DFT results

Arsenic at the oxygen position in cubic dysprosium oxide was studied in HSE, where its nearest-neighbor As-Dy distance (charge state -1) equals 2.55 Å and its distance of the As atom from the lattice site, charge -1 equals 0.72 Å.